First-principles data

## Ni6In2N [Fm-3m], neutral Ni vacancy, 36-atom cell, from the pure elements
HSE06 hybrid DFT results
remark: doubtful: it includes the strain energy of another functional's geometry
formation enthalpy: 0.7 eV